Computed values

[LAK on r2SCAN geometries] a-InGaZnO4 model prepared by cooling at 3 K/ps, O atom (bonded to 2 In, 1 Ga and 1 Zn; 3.96 Å from the defect) at interstitial H (charge +1; as a hydroxyl; nearest metals Zn at 2.3 Å, Ga at 2.4 Å, Zn at 2.4 Å, In at 2.6 Å and Zn at 2.7 Å) (remark: such values missed their lab check; a learned potential made the glass; the sign means little, as η is near 1): ¹⁷O quadrupole coupling constant (C_Q) = -3.24 MHz